Simulation summary

[r2SCAN+rVV10] α-quartz SiO2(0001) with 9.7 geminal silanols per nm², after adsorbing 5.6 HF per nm², 1.44 nm² cell: valence band edge of the slab, referenced to the vacuum level = -8.09 eV, conduction band minimum of the slab relative to vacuum = -1.85 eV
[r2SCAN+rVV10] Si(111), with one F on each top Si atom, etch step (*Si)3SiF + H2O(g) → (*Si)2SiF(OH) + *SiH (H2O breaking the Si-Si back bond), 1.15 nm² cell (remark: its k-points omit Γ, so the gap may be too wide): highest occupied level of the slab relative to the vacuum level before reaction = -6.83 eV, energy of the lowest unoccupied state of the initial slab, referenced to vacuum = -5.53 eV
[r2SCAN+rVV10] β-Si3N4(0001) with 6.0 F and 6.0 NH per nm², etch step (*N)2(*NH)SiF + CHF3(g) → (*N)2SiF2···*NH(CHF2) (CHF3 adding across the Si-N back bond (to *NH)), 1.50 nm² cell (remark: one edge is a state of the slab's back): highest occupied level of the slab relative to the vacuum level before reaction = -6.26 eV, energy of the lowest unoccupied state of the initial slab, referenced to vacuum = -1.67 eV